Simulation summary

vdW-DF-C09 gives a (100) slab of Cu$_2$GeSeTe$_2$ (Imm2) (8.5 Å slab) (remark: doubtful: it includes the strain energy of another functional's geometry) a surface energy γ of 0.56 J m⁻². PBEsol gives a (110) slab of NiAu$_4$Ag (P4/mmm) (8.1 Å slab) a surface energy γ of 1.36 J m⁻². HSE06 gives a (100) slab of Cs$_2$TlVSe$_4$ (I$\bar{4}$2m) (8.4 Å slab) a surface energy γ of 0.14 J m⁻². PBEsol predicts that the (10-11) surface of Au2AgSn4 (R-3m) (11.6 Å film) has a surface energy γ of 0.59 J m⁻². HSE06 predicts that a (001) slab of Sn$_3$Sb$_2$As (I4/mmm) (17.9 Å slab) (remark: doubtful: it includes the strain energy of another functional's geometry) has a surface energy γ of 0.26 J m⁻². PBEsol gives a (100) slab of Ba$_2$InO$_3$F (P4/nmm) (10.4 Å slab) a surface energy γ of 0.73 J m⁻². PBEsol predicts that a (100) slab of NbZnGa (P4/nmm) (5.5 Å slab) has a surface energy γ of 2.11 J m⁻². PBEsol predicts that a (100) slab of Ta$_6$Ru$_5$Rh (C2/m) (12.5 Å slab) has a surface energy γ of 3.11 J m⁻². SevenNet-0 (machine-learned potential) gives a (001) slab of α-CsReO$_4$ (I4$_1$/amd) (14.7 Å slab) a surface energy γ of 0.14 J m⁻². PBEsol gives the (10-11) surface of SrMn2F6 (P-31m) (10.5 Å film) a surface energy γ of 0.40 J m⁻². HSE06 gives a (10$\bar{1}$0) slab of Sc$_3$ZnAl$_3$Si$_2$ (P$\bar{6}$2m) (5.8 Å slab) (remark: doubtful: it includes the strain energy of another functional's geometry) a surface energy γ of 1.33 J m⁻². PBEsol gives the (100) surface of Nb8Co (I4/mmm) (14.4 Å film) a surface energy γ of 2.80 J m⁻².